{"formula": "monoclinic Sr2ZnAsN", "sg": "P21/m", "case": "p-type carriers", "xc": "HSE06 + SOC", "Seebeck coefficient at 300 K (doping 1e+18 per cm³) [μV/K]": 432, "Seebeck coefficient at 300 K (doping 1e+19 per cm³) [μV/K]": 241, "Seebeck coefficient at 300 K (doping 1e+20 per cm³) [μV/K]": 96, "Seebeck coefficient at 300 K (doping 1e+21 per cm³) [μV/K]": 14}
{"formula": "monoclinic strontium tin selenide (Sr5SnSe6)", "sg": "C2/m", "case": "free carriers (electrons)", "xc": "r2SCAN + SOC", "Seebeck coefficient at 300 K (doping 1e+18 per cm³) [μV/K]": -496, "Seebeck coefficient at 300 K (doping 1e+19 per cm³) [μV/K]": -300, "Seebeck coefficient at 300 K (doping 1e+20 per cm³) [μV/K]": -125, "Seebeck coefficient at 300 K (doping 1e+21 per cm³) [μV/K]": -27}